DFT results

| formula | space group | theory | electron effective mass [electron masses] |
|---|---|---|---|
| C2H8ClNOGe | P-1 | r²SCAN+D3(BJ) | 1.08 |